Calculated properties

Calculations on a complex of a Mg substitutional on Si and a missing O atom in α-quartz SiO₂ [P3₂21] (charge +1, spin 1/2, about C1 symmetry, nucleus: O with 1 Si at 1.67 Å and 1 Mg at 1.96 Å, with the most spin) with DFT-HSE06 (remark: HSE06, which gave the structure, may spread the hole too far) yield a ¹⁷O HFC principal value A_ii (lowest in magnitude) of 80.1 MHz, a ¹⁷O principal hyperfine coupling constant (middle by magnitude) of 81.3 MHz, a ¹⁷O A-tensor eigenvalue of largest magnitude of -296 MHz and a core-polarization contribution to the ¹⁷O isotropic hyperfine coupling constant of 105 MHz.